compound, method, remark, log10 of the compensating charge per cm³
"GaP:Be ([Be] = 10^17 cm⁻³, growth temperature 1000 °C, anion share 0.3)", HSE (33% exact exchange) defect energies in mass action, an upper limit, 12
"SnS:Na ([Na] = 10^18.46 cm⁻³, growth temperature 310 °C, anion share 1)", r2SCAN, an upper limit, 12